First-principles data

Calculations on MoO₂I₂* → MoOI₂* + O* on Mo(321) already carrying 10.8 × 10¹⁴ H adatoms/cm² (slab area 1.11 × 10⁻¹⁴ cm² per cell) with rev-vdW-DF2 (remark: the layer rearranges into a higher form than its reference, and a lower one may exist) yield a length of the breaking Mo-O bond in the transition state of 2.50 Å, a magnitude of the imaginary vibrational wavenumber at the saddle point, slab kept rigid of 91 1/cm, a net atomic Bader charges summed over the adsorbate in the transition state of -2.06 e and a ΔE_ZPE‡ for the forward reaction of -0.03 eV.
Calculations on MoO₂Br₂* dissociation into MoOBr₂* and O* on the Si-terminated (112) surface of tetragonal MoSi₂ with 5.6 preadsorbed I atoms per nm² (slab area 1.24 × 10⁻¹⁴ cm² per cell) with rev-vdW-DF2 (remark: the barrier may be too high, as the path starts above the reactants' lowest state; the surface itself rearranges; the layer rearranges into a higher form than its reference, and a lower one may exist; the search may have missed a lower arrangement of the layer) yield a length of the breaking Mo-O bond in the transition state of 2.74 Å, a magnitude of the imaginary vibrational wavenumber at the saddle point, slab kept rigid of 177 1/cm, a net atomic Bader charges summed over the adsorbate in the transition state of -3.01 e and a ΔE_ZPE‡ for the forward reaction of -0.02 eV.